With r2SCAN, we obtain for Ir on Mg's site in MgZnO2 [Pmc21] (an ordered alloy) a net atomic charge of Ir from Bader analysis, defect charge state +3 of 1.88 e, a net atomic charge of Ir from Bader analysis, defect charge state +2 of 1.58 e, a net atomic charge of Ir from Bader analysis, defect charge state +1 of 1.24 e and a net atomic charge of Ir from Bader analysis, defect charge state 0 of 0.82 e.